Compound	Symmetry	System	Method	Remark	Result
4H-SiC	P63mc	interstitial Co, net spin 2 μB at charge +1 and 1 μB at charge 0, in a metastable form at charge +1	HSE06	one charge is never the lowest (negative U); such barriers missed their lab check, and real ones can be far lower	electron capture barrier from Marcus theory (initial charge state +1) 0.71 eV; hole capture barrier from Marcus theory (initial charge state 0) 0.63 eV
amorphous SiO2 with 4.1 OH per nm²	-	reaction (O)2HfCl2* + H2O → (O)2HfCl(OH)* + HCl (co-reactant's ligand exchange; following O-H* + HfCl4 → O-HfCl3* + HCl and then O-H* + O-HfCl3* → (O)2HfCl2* + HCl; the grafted Hf is bonded to two O and one OH of the surface), 1.45 nm² cell	r²SCAN+rVV10	this method missed its lab check on barriers; no saddle was found; one patch of a glass that a learned potential made	activation energy from the adsorbed state 1.49 eV
zinc blende GaN co-doped with 8.33% Mg and 4.17% Nb on the cation sites	-	zero stress, one Ga$_{42}$Mg$_4$Nb$_2$N$_{48}$ special quasirandom structure (SQS)	r²SCAN+rVV10	not checked against measurements	lattice parameter a 4.522 Å
Cu	Fm-3m	Si impurity on the (111) surface, non-reconstructed (557) slab, (100)-type close-packed steps, terraces 12.4 Å across, Si line density 1/(7.6 Å) along the step, vs. Si substituted for an outermost-layer Cu atom at mid-terrace	RPBE on rescaled PBEsol geometries	not checked against measurements; sensitive to the k-mesh	site energy for substitution of a step-edge Cu atom 0.01 eV; E$_{site}$ (solute replacing top-layer Cu at the step foot) 0.13 eV; energy of the adatom site at the step, with the extra Cu atom at its bulk chemical potential 0.33 eV; site energy as a terrace adatom (extra Cu atom referenced to the bulk) 1.26 eV